First-principles data

* amorphous SiO₂ with a methylated surface, used as a model of SiOCH, having 2.8 Si-CH₃ and 1.4 OH per square nanometer, tricarbonyl(trimethylenemethane)ruthenium adsorbed on a full inhibitor layer of pivalic acid (bound by tBuCOOH + OH* → C5H9O2* + H2O; 0.7 per nm²), 1.45 nm² cell: r²SCAN+rVV10 (remark: not checked against measurements; one patch of a glass that a learned potential made; the slab may have a lower form) molecular ΔE_ads (negative for binding) -0.55 eV
* a-Si₃N₄ with an areal density of 4.3 per nm² for NH₂ and 4.3 per nm² for NH, bis(ethylcyclopentadienyl)ruthenium adsorbed on a full inhibitor layer of acetic acid (bound by AcOH + NH2* → C2H3O2* + NH3; 4.3 per nm²), 1.16 nm² cell: HSE06-D3(BJ)//r²SCAN+rVV10 (remark: not checked against measurements; one patch of a glass that a learned potential made; the slab has a lower form) molecular ΔE_ads (negative for binding) -0.81 eV